Computed values

formula; space group; functional; remark; energy of mixing from ScAl3N4 and ScB3N4 in the Pm structure [meV/atom]
AlScB₂N₄; Pm, monoclinic; AM05; doubtful: it includes the strain energy of another functional's geometry; 105.4
Al₂ScBN₄; Pm, monoclinic; PET-MAD-S 1.6 (machine-learned potential); doubtful: the cell and its end members may not have kept one structure; 172.2